First-principles data

* a free-standing (011) film of 8 cation layers cut from polar orthorhombic (Pca21) Hf0.5Zr0.5O2, polar axis c, Hf and Zr in alternate planes, with 4 H2O taken up on each face per 37 Å² cell: one-shot HSE06 on r2SCAN+rVV10 orbitals and geometries (remark: the same calculation in r2SCAN+rVV10 missed its lab check; includes the effect of the field from its faces' net charge; the bare film is only metastable) E_ads per H₂O on the clean slab (negative if exothermic) -1.077 eV
* freestanding (001)-oriented ZrO₂ thin film 12 cation layers thick, cut from the ferroelectric orthorhombic Pca2_1 phase, polarization along c, 1 OH⁻ adsorbed on the positive surface and 1 H⁺ on the negative surface per 27 Å² cell: LDA on r2SCAN+rVV10 geometries (remark: not checked against measurements; rough, as the bare film leaves this phase) total-energy change per pair of compensating surface charges, relative to the bare film, with H₂O consumed (negative if favored) -2.175 eV